Simulation summary

[DFT-PBEsol] Ba1 Hg1 K1 Sb1 (F-43m): volume = 34.1 Å^3/atom
[PET-OMat-S (machine-learned potential)] Ca8Zn3CdSi4 (Pm-3m): volume = 24.3 Å^3/atom
[DFT-PBEsol] Cd4 Se4 Te1 Zn1 (C2): volume = 28.1 Å^3/atom
[DFT (r2SCAN)] Hf2CSb (P63/mmc): volume = 17.3 Å^3/atom